Relaxed structures from a DFT study of a free-standing (-111) film of 6 cation layers cut from monoclinic (P21/c) ZrO2; bare, doped with 1 Ba for Zr and 1 O vacancy per 44 Å² cell

They can include metastable forms, forms that only their symmetry keeps from distorting, and reference structures, such as a clean host or a free molecule. Many lattices were held, and may come from another functional. Learned potentials proposed many of the starting structures, and made any amorphous part.

A film (1 Ba, 47 O and 23 Zr atoms), relaxed in r2SCAN+rVV10:
71
Lattice="6.7597 0 0 3.2553 6.5656 0 0 0 32" pbc="T T F"
O 8.565 4.41 6.976
O 5.579 3.539 7.412
O 0.304 0.182 7.511
O 3.408 2.364 7.864
Zr 3.575 4.492 7.86
Zr 5.422 1.582 8.13
O 7.3 6.553 8.15
Zr 2.089 0.876 8.406
Zr 7.193 4.486 8.401
O 7.385 2.323 8.923
O 5.185 5.448 9.118
O 2.389 4.585 9.473
O 5.164 1.892 10.1
O 2.376 1.152 10.486
O 6.937 4.279 10.708
Zr 7.145 2.084 11.037
O 0.186 0.028 11.162
Zr 5.413 5.654 11.264
Zr 8.89 5.029 11.464
O 4.101 4.113 11.608
Zr 3.877 2.083 11.733
O 7.381 6.448 12.04
O 1.906 2.988 12.244
O 5.83 2.201 12.61
O 5.192 6.116 13.292
O 9.132 5.293 13.673
O 3.651 1.864 13.878
Zr 7.143 6.214 14.194
O 6.939 4.173 14.317
Zr 2.141 3.28 14.47
Zr 5.633 2.609 14.623
O 7.593 1.715 14.755
Zr 3.889 6.239 14.872
O 4.13 4.027 15.208
O 5.402 0.593 15.403
O 5.847 6.346 15.787
O 1.93 3.704 16.461
O 5.886 2.883 16.836
O 3.652 6.023 17.034
Zr 3.904 3.81 17.357
O 3.694 1.769 17.504
Zr 5.655 0.867 17.615
Zr 2.38 0.196 17.791
O 7.603 5.874 17.927
Zr 7.379 3.835 18.06
O 0.876 1.617 18.383
O 5.404 4.753 18.56
O 2.591 3.941 18.937
O 5.468 1.271 19.637
O 2.617 0.482 20.013
O 7.156 3.61 20.213
Zr 7.387 1.394 20.535
O 3.702 5.933 20.72
Zr 2.401 4.349 20.927
Zr 5.654 5.037 20.864
O 4.334 3.45 21.062
Zr 4.126 1.423 21.178
O 7.718 5.798 21.459
O 2.118 2.322 21.742
O 6.118 1.634 22.209
O 5.586 5.377 22.827
O 2.513 4.494 23.144
O 3.822 1.118 23.228
Zr 7.54 5.528 23.574
Zr 2.375 2.525 23.866
Zr 5.765 1.916 24.195
O 7.025 3.744 24.428
O 1.026 1.336 24.661
O 5.394 0.035 24.941
O 4.06 2.889 24.982
Ba 4.22 5.428 25.024

A film (1 Ba, 47 O and 23 Zr atoms), relaxed in r2SCAN+rVV10:
71
Lattice="6.7597 0 0 3.2553 6.5656 0 0 0 32.5" pbc="T T F"
O 8.654 4.327 7.021
O 5.668 3.456 7.457
O 0.395 0.094 7.555
O 3.498 2.274 7.896
Zr 3.664 4.407 7.904
Zr 5.512 1.498 8.171
O 7.394 6.467 8.204
Zr 7.282 4.399 8.449
Zr 2.181 0.79 8.451
O 7.474 2.237 8.961
O 5.277 5.363 9.166
O 2.483 4.484 9.521
O 5.252 1.821 10.14
O 2.463 1.077 10.529
O 7.026 4.194 10.752
Zr 7.234 2.004 11.078
O 3.529 6.509 11.183
Zr 5.501 5.575 11.311
Zr 8.979 4.954 11.507
O 4.194 4.035 11.675
Zr 3.969 2 11.774
O 7.463 6.367 12.074
O 1.996 2.91 12.294
O 5.923 2.091 12.655
O 5.271 6.072 13.334
O 9.21 5.235 13.713
O 3.735 1.785 13.918
Zr 7.22 6.141 14.24
O 7.018 4.09 14.313
Zr 2.223 3.209 14.492
Zr 5.707 2.541 14.663
O 0.929 1.652 14.84
Zr 3.969 6.168 14.922
O 4.197 3.961 15.223
O 5.477 0.519 15.465
O 5.941 6.21 15.841
O 1.999 3.745 16.497
O 5.96 2.819 16.833
O 3.711 5.992 17.078
O 3.724 1.691 17.4
Zr 3.977 3.747 17.397
Zr 5.693 0.833 17.659
Zr 2.421 0.151 17.837
Zr 7.443 3.803 18.03
O 7.716 5.867 18.172
O 0.874 1.592 18.392
O 5.525 4.7 18.418
O 2.855 3.864 19.093
O 5.329 1.688 19.661
O 2.554 0.502 20.008
O 7.346 3.556 20.125
Zr 7.464 1.47 20.508
O 3.261 6.171 20.521
Ba 5.297 4.513 20.996
Zr 8.944 4.542 20.966
Zr 4.102 1.118 21.178
O 2.436 2.462 21.686
O 7.542 5.781 21.724
O 6.089 1.931 22.123
O 2.907 4.662 22.971
O 5.359 5.98 22.99
O 3.982 1.31 23.369
Zr 2.547 2.764 23.805
O 7.316 3.736 23.921
Zr 7.231 5.784 24.024
Zr 5.929 2.093 24.119
O 1.13 1.4 24.529
Zr 4.187 5.752 24.487
O 5.74 0.073 24.815
O 4.298 3.445 24.765
O 5.943 5.754 25.479

A film (1 Ba, 47 O and 23 Zr atoms), relaxed in r2SCAN+rVV10:
71
Lattice="6.7597 0 0 3.2553 6.5656 0 0 0 32.5" pbc="T T F"
O 8.604 4.379 7.024
O 5.617 3.511 7.459
O 0.345 0.148 7.558
O 3.447 2.331 7.91
Zr 3.614 4.463 7.907
Zr 5.46 1.554 8.175
O 7.341 6.521 8.201
Zr 2.129 0.843 8.455
Zr 7.233 4.453 8.451
O 7.422 2.29 8.965
O 5.226 5.416 9.17
O 2.43 4.543 9.523
O 5.201 1.869 10.145
O 2.411 1.128 10.534
O 6.974 4.245 10.755
Zr 7.182 2.055 11.082
O 3.477 6.561 11.191
Zr 5.449 5.626 11.315
Zr 8.926 5.004 11.51
O 4.141 4.084 11.674
Zr 3.917 2.05 11.779
O 7.41 6.417 12.079
O 1.943 2.96 12.297
O 5.87 2.144 12.658
O 5.218 6.116 13.339
O 9.157 5.281 13.717
O 3.682 1.832 13.922
Zr 7.166 6.186 14.244
O 6.966 4.137 14.321
Zr 2.17 3.255 14.496
Zr 5.654 2.588 14.668
O 0.876 1.697 14.842
Zr 3.915 6.213 14.926
O 4.143 4.006 15.228
O 5.423 0.565 15.468
O 5.887 6.257 15.844
O 1.945 3.787 16.502
O 5.905 2.861 16.838
O 3.656 6.034 17.082
O 3.669 1.733 17.405
Zr 3.921 3.788 17.402
Zr 5.637 0.874 17.662
Zr 2.366 0.192 17.84
Zr 7.388 3.843 18.035
O 7.661 5.908 18.174
O 0.819 1.633 18.395
O 5.47 4.742 18.422
O 2.8 3.903 19.098
O 5.273 1.73 19.664
O 2.497 0.542 20.011
O 7.29 3.596 20.129
Zr 7.406 1.508 20.512
O 3.203 6.211 20.521
Ba 5.241 4.554 21
Zr 8.888 4.582 20.97
Zr 4.044 1.159 21.177
O 2.379 2.503 21.689
O 7.485 5.822 21.726
O 6.033 1.97 22.125
O 2.85 4.706 22.972
O 5.3 6.03 22.989
O 3.925 1.354 23.37
Zr 2.489 2.807 23.806
O 7.257 3.78 23.913
Zr 7.175 5.827 24.021
Zr 5.87 2.138 24.119
O 1.072 1.448 24.539
Zr 4.13 5.799 24.488
O 5.683 0.117 24.815
O 4.242 3.49 24.763
O 5.887 5.796 25.476

A film (1 Ba, 47 O and 23 Zr atoms), relaxed in r2SCAN+rVV10:
71
Lattice="6.7597 0 0 3.2553 6.5656 0 0 0 32.2" pbc="T T F"
O 8.528 4.296 7.004
O 5.543 3.425 7.436
O 0.27 0.062 7.539
O 3.374 2.243 7.881
Zr 3.538 4.376 7.885
Zr 5.387 1.467 8.151
O 7.269 6.436 8.187
Zr 2.056 0.757 8.434
Zr 7.155 4.367 8.431
O 7.35 2.206 8.942
O 5.153 5.33 9.149
O 2.359 4.454 9.501
O 5.13 1.788 10.121
O 2.343 1.042 10.51
O 6.902 4.164 10.732
Zr 7.114 1.972 11.057
O 3.409 6.479 11.164
Zr 5.38 5.542 11.297
Zr 8.857 4.926 11.485
O 4.074 4.003 11.659
Zr 3.85 1.966 11.754
O 7.342 6.335 12.061
O 1.877 2.878 12.259
O 5.803 2.063 12.637
O 5.152 6.05 13.322
O 9.095 5.206 13.686
O 3.62 1.747 13.9
Zr 7.105 6.107 14.233
O 6.894 4.063 14.278
Zr 2.115 3.177 14.447
Zr 5.599 2.508 14.645
O 0.81 1.621 14.82
Zr 3.85 6.138 14.9
O 4.1 3.929 15.19
O 5.368 0.489 15.442
O 5.813 6.193 15.845
O 1.888 3.71 16.4
O 5.839 2.82 16.875
O 3.604 5.943 17.078
Zr 3.866 3.738 17.37
O 3.677 1.647 17.505
Zr 5.612 0.792 17.671
Zr 2.314 0.135 17.841
Zr 7.408 3.754 18.013
O 7.542 5.795 18.062
O 0.797 1.567 18.393
O 5.283 4.716 18.7
O 2.563 3.654 18.824
O 5.519 0.938 19.773
O 2.377 0.415 20.083
O 7.158 3.585 20.181
Zr 7.436 1.661 20.63
Ba 2.624 4.939 20.914
Zr 5.77 4.952 20.878
Zr 4.084 1.4 21.293
O 4.656 3.318 21.253
O 2.202 2.367 21.831
O 7.321 5.848 21.814
O 6.154 1.301 22.2
O 4.766 5.8 22.485
O 3.877 1.259 23.389
O 2.474 4.735 23.509
O 7.061 3.626 23.771
Zr 2.383 2.717 23.87
Zr 7.402 5.726 23.969
Zr 5.784 2.087 24.142
Zr 4.087 5.79 24.371
O 1.064 1.355 24.6
O 4.223 3.378 24.746
O 5.656 0.158 24.994
O 5.89 5.695 25.196

A film (1 Ba, 47 O and 23 Zr atoms), relaxed in r2SCAN+rVV10:
71
Lattice="6.7597 0 0 3.2553 6.5656 0 0 0 32.4" pbc="T T F"
O 8.613 4.375 7.023
O 5.626 3.503 7.46
O 0.354 0.135 7.568
O 3.458 2.312 7.889
Zr 3.625 4.45 7.905
Zr 5.471 1.542 8.182
O 7.358 6.509 8.236
Zr 2.14 0.84 8.463
Zr 7.243 4.438 8.452
O 7.429 2.281 8.966
O 5.235 5.407 9.174
O 2.448 4.505 9.521
O 5.207 1.878 10.149
O 2.418 1.128 10.537
O 6.985 4.237 10.752
Zr 7.181 2.048 11.092
O 3.484 6.55 11.176
Zr 5.46 5.62 11.298
Zr 8.934 4.992 11.501
O 4.159 4.084 11.684
Zr 3.928 2.05 11.794
O 7.417 6.413 12.063
O 1.944 2.947 12.31
O 5.884 2.124 12.674
O 5.226 6.167 13.341
O 9.178 5.241 13.669
O 3.672 1.856 13.929
Zr 7.193 6.173 14.227
O 6.938 4.125 14.259
Zr 2.146 3.262 14.504
Zr 5.639 2.586 14.706
Zr 3.909 6.225 14.858
O 0.915 1.724 14.996
O 5.497 0.559 15.234
O 4.08 4.009 15.252
O 6.091 6.319 15.95
O 8.546 4.063 16.495
O 5.749 2.927 16.876
O 3.814 5.972 16.959
Zr 3.878 3.877 17.384
O 3.247 1.994 17.504
Zr 2.143 0.346 17.824
Ba 5.247 0.321 17.784
Zr 7.312 3.572 18.064
O 7.497 1.628 18.533
O 5.7 4.924 18.561
O 2.44 4.341 18.93
O 5.407 1.435 19.937
O 2.623 0.561 20.041
O 7.156 3.631 20.299
Zr 7.301 1.467 20.705
O 3.676 6.003 20.73
Zr 5.642 5.089 20.856
O 4.265 3.548 21.067
Zr 2.332 4.446 21.051
Zr 4.083 1.463 21.37
O 7.571 5.831 21.634
O 2.113 2.399 21.891
O 6.07 1.703 22.36
O 5.372 5.473 22.864
O 2.552 4.66 23.218
O 3.85 1.21 23.498
Zr 2.383 2.675 23.977
Zr 7.308 5.61 23.969
Zr 5.818 1.95 24.313
O 7.218 3.551 24.307
O 1.074 1.158 24.486
Zr 4.163 5.602 24.483
O 4.162 3.375 24.878
O 8.925 6.541 24.977
O 5.924 5.696 25.377

A film (1 Ba, 47 O and 23 Zr atoms), relaxed in r2SCAN+rVV10:
71
Lattice="6.7597 0 0 3.2553 6.5656 0 0 0 32.3" pbc="T T F"
O 8.652 4.31 6.996
O 5.675 3.433 7.421
O 0.399 0.055 7.505
O 3.512 2.218 7.783
Zr 3.664 4.366 7.87
Zr 5.527 1.467 8.116
O 7.421 6.435 8.23
Zr 2.19 0.76 8.387
Zr 7.288 4.362 8.43
O 7.479 2.202 8.896
O 5.272 5.329 9.135
O 2.522 4.379 9.504
O 5.251 1.877 10.089
O 2.478 1.039 10.441
O 7.017 4.195 10.7
Zr 7.254 1.974 11.023
O 3.492 6.473 11.049
Zr 5.474 5.575 11.249
Zr 8.955 4.924 11.49
Zr 3.971 2.012 11.674
O 4.24 4.061 11.806
O 7.391 6.36 12.019
O 2.048 2.886 12.067
O 6.078 2.098 12.687
O 5.104 6.431 13.286
O 9.074 5.288 13.654
O 3.863 1.748 13.767
Zr 7.203 6.215 14.143
O 6.588 4.32 14.194
Ba 1.826 2.686 14.641
Zr 5.458 2.719 14.593
Zr 3.868 5.945 14.825
O 5.795 0.748 15.332
O 4.079 4.011 15.303
O 2.565 0.045 15.725
O 8.727 4.028 16.666
O 6.004 2.976 16.794
O 3.736 6.074 17.083
O 3.76 1.851 17.365
Zr 3.88 3.902 17.495
Zr 5.741 0.965 17.615
Zr 2.441 0.288 17.787
O 7.64 6.023 17.999
Zr 7.428 3.931 18.119
O 0.938 1.715 18.368
O 5.461 4.85 18.617
O 2.65 3.901 19.096
O 5.502 1.478 19.621
O 2.667 0.63 20.022
O 7.197 3.727 20.294
Zr 7.461 1.527 20.539
O 3.709 6.055 20.617
Zr 5.693 5.153 20.829
Zr 2.407 4.526 21.059
Zr 4.193 1.538 21.224
O 4.405 3.597 21.205
O 7.647 5.917 21.573
O 2.2 2.448 21.804
O 6.178 1.666 22.169
O 5.419 5.675 22.802
O 2.641 4.746 23.179
O 3.953 1.306 23.355
Zr 2.484 2.74 23.874
Zr 7.392 5.718 23.875
Zr 5.906 2.047 24.136
O 7.268 3.641 24.054
Zr 4.251 5.709 24.425
O 1.163 1.282 24.468
O 4.274 3.446 24.761
O 5.751 0.09 24.867
O 6.026 5.768 25.304
